Q: What does PBE+D3(BJ) give for a sheet of ordered Sn0.5Ge0.5STe0.5Se0.5?
A: The vacuum work function is 5.04 eV.

Task: estimate the DFT (LDA) result for the (001) surface of ZrNi4As2 [P42/mnm] (3.7 Å film).
Answer: average DOS within approximately ±0.2 eV of the Fermi level 1.021 states/eV per atom

Task: estimate the DFT (LDA) result for SnCSi6 [Pm, #6].
Answer: speed of sound (shear waves, polycrystal) 4.484 km s⁻¹ and θD from elastic constants 561.5 K

Task: estimate the DFT (LDA) result for InBN2 [Cm, #8].
Answer: ΔHf -0.44 eV/atom

Task: estimate the DFT (PBE) result for Zn substituting for Ga in Hf2GaSb3 [P-4m2] (1 in 4) (remark: doubtful: it includes the strain energy of another functional's geometry).
Answer: ΔE_sub 0.27 eV

Task: estimate the r2SCAN+D4 result for the (11-20) surface plane of ordered Hg0.5Zn0.5O [P3m1, #156] (film thickness 5.1 Å).
Answer: electron affinity 4.42 eV

Task: estimate the DFT (PBE) result for the (1 1 0) surface plane of β-yttrium disilicate (film thickness 5.4 Å).
Answer: ionization potential (IP) 6.10 eV

Q: What does hybrid DFT (HSE06) give for the (1 0 0) surface plane of ordered In0.4Al0.6P [Imm2, #44] (film thickness 4.0 Å)?
A: The ionization potential (IP) is 6.31 eV.

Q: What does DFT (PBE) give for Ni substituting for Ru in LiCrRu2 [Fm-3m] (1 in 16)?
A: The average DOS within approximately ±0.4 eV of the Fermi level is 0.777 states/eV per atom.

Task: estimate the PET-OMAD-S (machine-learned potential) result for In2PSb [R3m].
Answer: bulk modulus 50 GPa

Task: estimate the DFT (PBEsol) result for YSc2InN4 [C2/m, #12].
Answer: electron band mass 0.42 mₑ

Task: estimate the MACE-MPA-0+D3(BJ) (machine-learned potential) result for an I substitutional on Se (ISe) (3-fold site) in orthorhombic antimony selenide (substituted fraction x = 1/24).
Answer: ΔE_sub -0.29 eV

Task: estimate the DFT (PBEsol) result for the (11-20) surface plane of In2Au3Sb5 [R3m, #160] (film thickness 6.7 Å).
Answer: computed electronic band gap 0.00 eV

Q: What does DFT (LDA) give for a Ga substitutional on vanadium (Ga(V)) in TiVS4 [P-3m1, #164] (-2.4% biaxial strain in the (0001) plane, 1/4 doping)?
A: The average DOS within approximately ±0.4 eV of the Fermi level is 0.407 states/eV per atom, the spin polarization ratio near the Fermi energy is 7.13 % and the largest local magnetic moment (spin contribution) is 0.222 Bohr magnetons.

Task: estimate the MACE-MPA-0+D3(BJ) (machine-learned potential) result for a neutral Se-on-Mo antisite defect (SeMo) in ordered W0.5Mo0.5Se2 [P-6m2, #187] (24-atom supercell, referenced to the pure elements).
Answer: formation enthalpy 3.93 eV

Task: estimate the DFT (PBE) result for O substituting for C in HfMoC [P3m1] (1 in 9).
Answer: ΔE_sub -2.21 eV

Task: estimate the DFT (PBEsol) result for a neutral Al vacancy (VAl) (next to 3 As and 1 P) in Al3PAs2 [P3m1, #156] (24-atom supercell, referenced to the pure elements) (remark: doubtful).
Answer: formation enthalpy 3.90 eV

Task: estimate the DFT (r2SCAN) result for the (11-20) surface plane of WZ indium phosphide (film thickness 6.3 Å).
Answer: ionization potential (IP) 5.70 eV
As measured, InP (F-43m) has an ionisation energy of 5.7 eV (photoemission threshold).

Task: estimate the vdW-DF-C09 result for BiSbTe3 [C2/m].
Answer: cell volume per atom 33.4 Å^3/atom

Q: What does DFT (PBE) give for Sc3Ga2N5 [I4/mmm]?
A: The computed electronic band gap is 0.49 eV.

Q: What does revPBE+D3(BJ) give for the (1 1 0) surface plane of antifluorite sodium telluride (film thickness 7.8 Å)?
A: The computed electronic band gap is 1.98 eV.

Q: What does hybrid DFT (HSE06) give for a sheet of ordered W0.5Mo0.5S1.5Se0.5?
A: The computed largest eigenvalue gap in the neighborhood of the Fermi level is 2.135 eV and the computed energy gap between occupied and unoccupied states is 2.135 eV.

Task: estimate the DFT (LDA) result for the (0 0 1) surface plane of scheelite-type zirconium silicate (film thickness 5.2 Å).
Answer: ionization potential (IP) 7.71 eV

Q: What does SCAN give for a sheet of 3R-MoSSe [R3m, #160] (4 monolayers) (remark: doubtful)?
A: The electron affinity is 3.73 eV.